DFT results

crystal & symmetry & system & functional & remark & result \\
\hline
LaRhGa$_3$ & #63 & (1 1 0) face & RPBE & - & adsorption energy of OH calculated with the RPBE functional -0.67 eV \\
Ta3In & Pm-3n & slab: large & RPBE & - & adsorption energy of OH calculated with the RPBE functional -1.67 eV; adsorption energy of OOH calculated with the RPBE functional 2.04 eV; difference in adsorption energies ΔΔE_ads(OH − OOH) at the RPBE level -3.711 eV \\
Hf$_2$Ta$_2$Al$_3$ & #191 & - & RPBE & −1.79 eV and −1.93 eV on other faces & adsorption energy of OH calculated with the RPBE functional -1.683 eV \\
BaPd$_2$Au$_3$ & #191 & (0001) face & RPBE & - & adsorption energy of OH calculated with the RPBE functional -0.32 eV \\
Mg$_7$In$_2$ & #162 & (2-1-11) face & RPBE & - & adsorption energy of OH calculated with the RPBE functional -1.52 eV; RPBE-calculated chlorine adsorption energy ΔE_Cl* -1.70 eV; difference in adsorption energy (Cl minus OH) calculated with the RPBE functional -0.181 eV \\
famatinite-type Cu$_3$AsSe$_4$ & - & (1 0 2) face & RPBE & - & adsorption energy of OH calculated with the RPBE functional 0.65 eV; adsorption energy of OOH calculated with the RPBE functional 4.09 eV; difference in adsorption energies ΔΔE_ads(OH − OOH) at the RPBE level -3.444 eV \\
PbPt$_2$Te$_3$ & #164 & (0001) face & RPBE & relaxed again to a volume 10% larger than its try's & adsorption energy of OH calculated with the RPBE functional 0.37 eV; adsorption energy of OOH calculated with the RPBE functional 3.66 eV; difference in adsorption energies ΔΔE_ads(OH − OOH) at the RPBE level -3.286 eV \\
YPt$_2$Si$_2$ & #129 & (0 0 1) face, slab: large & RPBE & - & adsorption energy of OH calculated with the RPBE functional -1.58 eV; adsorption energy of OOH calculated with the RPBE functional 2.58 eV; difference in adsorption energies ΔΔE_ads(OH − OOH) at the RPBE level -4.164 eV \\
Ir3S8 & R-3 & (02-21) surface & RPBE & - & adsorption energy of OH calculated with the RPBE functional 0.67 eV \\
Er$_2$Pd$_5$Au$_5$ & #12 & (3 1 1) face & RPBE & - & adsorption energy of OH calculated with the RPBE functional -0.62 eV \\
Pd$_9$Te$_4$ & #14 & (1 1 0) face & RPBE & - & adsorption energy of OH calculated with the RPBE functional 0.98 eV; adsorption energy of OOH calculated with the RPBE functional 4.45 eV; difference in adsorption energies ΔΔE_ads(OH − OOH) at the RPBE level -3.471 eV \\
Li3Cd3Sn & P63/m & - & RPBE & −0.53 eV and −1.33 eV on other faces & adsorption energy of OH calculated with the RPBE functional -0.98 eV \\
CaZn2 & P63/mmc & (10-10) surface & RPBE & relaxed again to a volume 9% larger than its try's & adsorption energy of OH calculated with the RPBE functional -1.92 eV; RPBE-calculated chlorine adsorption energy ΔE_Cl* -2.60 eV; difference in adsorption energy (Cl minus OH) calculated with the RPBE functional -0.687 eV \\
GdZn$_2$ & #74 & (0 1 1) face & RPBE & - & adsorption energy of OH calculated with the RPBE functional -1.40 eV; RPBE-calculated chlorine adsorption energy ΔE_Cl* -2.18 eV; difference in adsorption energy (Cl minus OH) calculated with the RPBE functional -0.777 eV \\
BaCuSi & #194 & (0001) face, slab: large & RPBE & - & adsorption energy of OH calculated with the RPBE functional -1.58 eV \\
Ag$_2$GaSe$_3$ & #9 & (1 1 0) face & RPBE & relaxed again to a volume 10% larger than its try's & adsorption energy of OH calculated with the RPBE functional 0.74 eV \\